Computed values

A C atom (in C5H9O2; bonded to 3 H and C; one of 3 alike) of reacted tBuCOOH (split into C5H9O2 (on Si) and H (on O)) on dried amorphous SiO2, with strained, exposed Si and 1.4 free OH per nm² (coverage 0.69 per nm²) was studied in r²SCAN on r²SCAN+rVV10 geometries (remark: one small patch, and a learned potential made the glass; the surface is metastable, as it has a lower form; other products may be lower), where its ground-state partial charge on C from Bader analysis equals 0.02 e, its Bader charge of C with the core hole (hole charge included) equals -1.07 e, its core-hole-induced increase in the adsorbate's Bader electron count (overestimates CT) equals 0.05 and its spread of the C 1s initial-state shifts across like atoms (highest minus lowest) equals 0.26 eV.

Within DFT-r2SCAN, an In atom (bonded to 5 O; 3.60 Å from the defect) at an O vacancy holding two H (charge +2; as one H on metal and a hydroxyl; the missing O was bonded to 4 In; nearest metals In at 2.0 Å, In at 2.3 Å, In at 2.4 Å, In at 2.7 Å and In at 3.6 Å) in amorphous In-Ga-Zn oxide (In:Ga:Zn = 2:1:1) (remark: not checked against measurements; a learned potential made the glass; without the cell's charged background, about 0.2 eV higher per unit of positive charge; with the core hole its sign may differ) is found to have a ΔEB(In 1s, initial state) with respect to the pristine-film In average of 0.01 eV and an In 1s binding energy shift in the initial-state approximation, relative to the same atom without the defect of 0.00 eV.

An O atom (bonded to 1 In and 2 Ga at 1.81 to 2.13 Å) in low-density amorphous InGaZnO4 (4.75 g/cm³) (pristine, quenched model 7) was studied in r²SCAN with semicore states (remark: such values missed their lab check; a learned potential made the glass), where its NQCC C_Q for ¹⁷O equals 4.78 MHz.

Within rev-vdW-DF2, a (310)-oriented surface of cobalt disilicide in Fm-3m, cubic (remark: not checked against measurements) is found to have a surface energy σ of 2.3 J/m2.

Within ωB97M-V with measured sublimation enthalpies, the reaction Ir(CH2CHCHCH2)Cp(g) + 121/12 O2(g) → Ir(s) + 9 CO2(g) + 10/3 H2(g) + 13/6 H2O(g) (remark: this method missed its lab check) is found to have a ΔHr at 298 K of -43.85 eV.

gaseous [BCl2(OiPr)]2 was studied in PBE0-D3(BJ), where its molecular dipole equals 0.00 D, its HOMO level equals -8.39 eV, its calculated HOMO–LUMO gap equals 8.17 eV, its zero-point vibrational energy (ZPVE) equals 563.5 kJ mol⁻¹, its standard entropy S° at 298 K equals 539 J/(mol K) and its harmonic frequency of the strongest IR band equals 989 cm⁻¹.

Within PBEsol on rescaled r²SCAN geometries, the Al-H pair (Al on Cu's site and interstitial H) in Cu in Fm-3m (108-site supercell, 3.14 Å apart, sharing 3 host neighbours, H beside 6 Cu) (remark: not checked against measurements) is found to have an Eb (positive if bound) of -0.012 eV.

An O atom (neighbours Zn at 1.94 Å (which has 3 O), In at 2.09 Å (6 O), In at 2.16 Å (6 O); 3.1 Å from the defect) at an O vacancy (charge 0; the missing O was bonded to 1 In, 1 Ga and 1 Zn; nearest metals Zn at 1.5 Å, Ga at 1.7 Å, In at 2.7 Å, Zn at 3.2 Å and Zn at 3.4 Å) in amorphous In-Ga-Zn-O (In:Ga:Zn = 5:1:6) (spectrum broadened by 1 eV, photon energies calibrated using the experimental ZnO peak) was studied in LAK with a full core hole on r²SCAN geometries (remark: such values missed their lab check; a learned potential made the glass; it may ionize in a larger cell), where its O K-edge absorption threshold (taken at a cross-section of 0.25 Mb) equals 531.42 eV, its centroid energy of the O K-edge absorption spectrum between 528 and 548 eV equals 538.23 eV, its position of the 1st of 5 absorption peaks at the O K edge equals 532.9 eV, its O K-edge absorption peak energy (2nd of 5 peaks) equals 534.7 eV, its energy of the 3rd of 5 absorption maxima at the oxygen K edge equals 536.4 eV and its O K-edge XANES peak energy (peak 4 of 5) equals 538.2 eV.

an asymmetric Σ3 (55-7)/(-1-13) [1-10] tilt boundary in diamond-cubic silicon was studied in DFT-r2SCAN (remark: a lower structure may exist; the boundary was relaxed in a higher electronic state), where its largest cavity radius, center to nearest nucleus equals 3.09 angstrom.

the reaction CH* → C* + H* on Mo/N-terminated β-Mo2N(001) was studied in optB88-vdW//rev-vdW-DF2 (remark: not checked against measurements), where its energy of reaction with all species adsorbed separately equals -0.16 eV.

Within DFT-HSE06, monoclinic (P21/c) ZrO2 with Gd on 12.5% and Ti on 6.25% of cation sites and compensating vacancies on 3.12% of O sites (fully relaxed Zr26Gd4Ti2O62 supercell, one special quasi-random structure) is found to have a one third of the trace of the static dielectric tensor at fixed strain of 20.4, a minimum principal value of the static relative permittivity tensor at fixed strain of 17.1, an intermediate principal value of the clamped static dielectric tensor of 21.2 and a largest principal low-frequency dielectric constant, clamped (fixed strain) of 22.7.

Within TASK on r²SCAN geometries, As-doped Ge (Fd-3m, 6.8×10²⁰ cm⁻³, 1.56 at.% substitutional As) (neutral dopants on a regular lattice, r2SCAN cell of the dopant-free crystal, SOC off, L valley used for the CBM) (remark: not checked against measurements) is found to have a zone-folding-corrected Fermi velocity ratio vF(doped)/vF(undoped band) of 0.96, an unfolded spectral weight at the Fermi level of 86 %, an arsenic admixture in the band at the Fermi energy of 6.3 % and a contribution of the replaced host atom to the band at the Fermi surface before doping of 1.6 %.

Within LAK on r²SCAN geometries, an O atom (bonded to 3 In and 1 Zn at 2.02 to 2.24 Å) in amorphous In-Zn-O with In:Zn = 2:1 (pristine, quenched model 1) (remark: such values missed their lab check; a learned potential made the glass) is found to have a NQCC C_Q for ¹⁷O of -1.89 MHz.

Within RPBE + defect scattering theory, a substitutional silver atom in ruthenium in P63/mmc, hexagonal is found to have a Tr(Δρ0)/(3c) (c → 0) of 4.72 μΩ cm per at.%.

V_O+NH near the interface of amorphous HfO2 on amorphous In2O3 (at a depth of 5.4 Å in amorphous HfO2 from interface 1) was studied in DFT-r2SCAN (remark: one site in one model; the passivant doesn't stay bonded at the defect; this method missed its lab check), where its d(O-H), q = +4 equals 0.975 angstrom, its ωe of the O-H stretch, charge state +4 equals 3558 cm⁻¹, its anharmonic O-H stretch wavenumber, charge state +4 equals 3334 cm⁻¹, its O-D stretch frequency in the harmonic approximation, charge state +4 equals 2590 cm⁻¹ and its anharmonic O-D stretching frequency, charge state +4 equals 2471 cm⁻¹.

the aqueous-phase scission of the Si-C linkage by F⁻ in the SiF3-CH3 cluster representing a low-κ organosilicate dielectric (4 added explicit waters, c(etchant) = 1 mol/L, along the associative path) was studied in r²SCAN-D4/SMD//B3LYP-D4 (remark: this method missed its lab check), where its overall free-energy barrier ΔG‡ (25 °C, largest climb from the reactants or any earlier minimum) equals 107.8 kJ mol⁻¹ and its base-10 logarithm of the per-bond Eyring rate in s⁻¹ at 25 °C and an etchant concentration of 1 mol L⁻¹ equals -6.1.

Within r²SCAN+rVV10, the reaction Si-O + HCl → Si-Cl + H-O of one molecule with one Si-O bond in porous OSG (SiCOH) with CH3/Si = 2/3 (Si27C18O45H54 cell) (at one 1.63 Å bond in a bridge with Si–O–Si angle 151°, chosen for an energetically low product, nearest neighbours 3 O and 1 C for the attacked Si and 2 Si for the leaving O) (remark: this method missed its lab check on reaction energies; the glass is a bond-switching model) is found to have a net reaction energy E_rxn (reference: molecule in vacuum and empty glass matrix, negative values favorable) of -0.22 eV.

polar orthorhombic (Pca21) HfO2 with Nd on 18.8% of the cation sites and compensating vacancies on 4.69% of the O sites (stress-free, one quasi-random Hf26Nd6O61 cell) was studied in DFT-PBEsol (remark: not checked against measurements; the polar phase is strongly distorted), where its lattice constant a equals 5.261 angstrom, its lattice parameter b equals 5.114 angstrom and its c-axis length equals 5.159 angstrom.

Within ωB97X-D3(BJ), gas-phase ligand exchange between SiH(CH3)3 and SiH2Cl2 to form SiHCl(CH3)2 and SiH2ClCH3 is found to have a Si-Cl distance (new bond, first product) of 2.07 angstrom, a Mayer bond order (MBO) of the newly formed Si–Cl bond in the first product of 1.10, a Si Hirshfeld charge (first product) of 0.37 e, a newly formed Si–C bond distance in product 2 of 1.86 angstrom, a BO_Mayer(Si–C) of the new bond in product 2 of 1.13 and a Hirshfeld charge of the silicon atom in the second product of 0.35 e.

An O vacancy holding one H (charge 0; as H on metal; the missing O was bonded to 1 In and 2 Ga; nearest metals Ga at 1.9 Å, Ga at 1.9 Å, Zn at 3.0 Å, Ga at 3.1 Å and Ga at 3.2 Å) in amorphous In-Ga-Zn-O (In:Ga:Zn = 1:2:1) was studied in DFT-r2SCAN (remark: not checked against measurements; a learned potential made the glass; this form is never the stable one in HSE06), where its square root of the second central moment of the full EPR spectrum due to In, Ga and H hyperfine interactions equals 538.9 mT, its overall ESR hyperfine broadening from In, Ga and H nuclei (standard deviation σ, single dominant nucleus excluded) equals 45.7 mT and its spin participation ratio (as a fraction of a cell of about 170 atoms) equals 0.039.

A surface F atom (bonded to Al, and to Al of the adsorbate; 0.1 Å below the adsorbate-free surface's top heavy atom; one of 2 alike) beside reacted AlMe2Cl (split into C2H6Al (on Al and F) and Cl (on Al)) on AlN(0001), with three F for every four top Al atoms (coverage 1.00 per nm²) was studied in r²SCAN+rVV10 (remark: the slab has an unscreened polarization field; other products may be lower), where its fluorine–aluminum bond length equals 1.78 angstrom and its length of the F-Al bond to the adsorbed species equals 1.77 angstrom.

Within r²SCAN+rVV10//rev-vdW-DF2, cyclic C(CCH)CHCHCHCH adsorbed on the Mo(110) surface (remark: the same calculation in rev-vdW-DF2 missed its lab check) is found to have a reaction energy of formation from gaseous CH4 and gaseous H2 of 5.88 eV.

Within harmonic transition-state theory on optB88-vdW//rev-vdW-DF2, Ru(CH3)Cl3* + H* → RuCl3* + CH4* on Al-terminated RuAl(100) (remark: the same calculation in rev-vdW-DF2 missed its lab check on barriers) is found to have a log10(kf/s⁻¹) at 200 °C, per site at unit coverages of 4.7, a log10(kf/s⁻¹) at 300 °C, per site at unit coverages of 6.3 and a log10(kf/s⁻¹) at 400 °C, per site at unit coverages of 7.3.

Within scalar-relativistic PBE0, a neutral Mg atom interacting with a neutral Tc atom in vacuum (lowest-energy electronic solution found, vs. two non-interacting atoms) (remark: not checked against measurements) is found to have an interaction energy at a separation of 1.8 Å of 3.118 eV, an interaction energy at a separation of 2 Å of 1.075 eV, an interaction energy at a separation of 2.2 Å of 0.233 eV and an interaction energy at a separation of 2.4 Å of -0.403 eV.